Compound, Space group, Method, Result
NaSF5, Pnma, r2SCAN shifted to the HSE06 gap, index of refraction for a-polarized light (589 nm) 1.52; refractive index along the b axis at 589 nm 1.53; nc(589 nm) 1.41
At2Cl, C2, r2SCAN+rVV10 shifted to the HSE06 gap, refractive index nearly perpendicular to (100) at a wavelength of 589 nm 2.41; refractive index along the b axis at 589 nm 3.45; index of refraction at 589 nm for light polarized 4° from the c-axis 4.07
SrLa2SnO6, R3, r2SCAN shifted to the HSE06 gap, no(589 nm) 2.00; nc(589 nm) 1.95
CrPO4, Pnma, r2SCAN+U shifted to the HSE06 gap, index of refraction for a-polarized light (589 nm) 1.89; refractive index along the b axis at 589 nm 1.84; nc(589 nm) 1.89
Al4(P2S6)3, C2, r2SCAN+rVV10 shifted to the HSE06 gap, index of refraction at 589 nm for light polarized perpendicular to the ab-plane 2.29; index of refraction for a-polarized light (589 nm) 2.71; refractive index along the b axis at 589 nm 2.72
MnZrTe3, P21/m, r2SCAN+rVV10 shifted to the HSE06 gap, index of refraction at 42° to the a-axis for a wavelength of 589 nm 3.89; refractive index along the b axis at 589 nm 4.33; index of refraction at 589 nm for light polarized 36° from the c-axis 4.49
Rb2H2Se, C2/c, r2SCAN+rVV10 shifted to the HSE06 gap, index of refraction at 589 nm for light polarized 31° from the c-axis 1.88; refractive index along the b axis at 589 nm 1.93; index of refraction at 52° to the a-axis for a wavelength of 589 nm 1.93
HfP2O6Cl2, P-3m1, r2SCAN+rVV10 shifted to the HSE06 gap, no(589 nm) 1.72; nc(589 nm) 1.77